Computed values

At the DD-PBE0 on HSE06 geometries level, Ge on Zr's site next to Si on Zr's site in monoclinic ZrO2 (P21/c) (charge +1, spin 1/2, about C1 symmetry, nucleus: Zr with 7 O at 2.00 to 2.44 Å, 2.12 Å from the atom with the most spin) (remark: the isotropic part lacks core polarization) shows a ⁹¹Zr anisotropic hyperfine coupling constant b (A∥ = a + 2b) of 0.71 MHz.